A Ba(Hf)-V(O) pair in monoclinic hafnia [P21/c] (charge -3, spin 1/2, on the O site with 3 Hf at a mean 2.08 Å, about C1 symmetry, nucleus: Ba with 7 O at 2.39 to 3.08 Å, part of the defect, 3.39 Å from the atom with the most spin) was studied in PBEsol on HSE06 geometries, where its CQ(¹³⁷Ba) equals -114 MHz and its net spin within the atom's Voronoi cell equals 0.033 electrons.